Within transition-state theory on r2SCAN+rVV10, the reaction Hf(OiPr)4 → C12H27HfO4* + H* (by C-H scission; Hf(OiPr)4 = tetraisopropoxohafnium) at a full inhibitor layer of butanethiol (bound by BuSH → C4H9* + S* + ½ H2; 2.7 per nm²), less one molecule per cell, on clean (110) facet of W (1.48 nm² supercell, gas pressure 10 Pa) (remark: not checked against measurements; a higher saddle may lie on the way; an unconfirmed saddle; no path to this product was searched; the inhibitors move aside, over an unknown barrier; with estimated vibrations) is found to have a log10 of the reverse rate constant in s⁻¹ (250 °C) of -0.8.